compound; symmetry; method; result
triclinic C2H12F6N6Zr; P-1; r²SCAN+rVV10; "m_e* (DOS) 26 m_0; CB effective density of states at room temperature 3.3e+21 cm⁻³; spacing of the two lowest CBs 0.00 eV; effective hole mass 9.7 m_0; density-of-states mass m_d* for holes 11 m_0; valence band effective density of states N_v at room temperature 9e+20 cm⁻³"
triclinic cesium cobalt palladium fluoride Cs2CoPd3F12; P-1; r²SCAN+U; "m_e* (DOS) 6.7 m_0; CB effective density of states at room temperature 4.4e+20 cm⁻³; energy separation to the next conduction band of the same spin 0.27 eV; opposite-spin CB edge relative to the overall CB minimum 0.00 eV; effective hole mass 2.7 m_0; density-of-states mass m_d* for holes 5.9 m_0"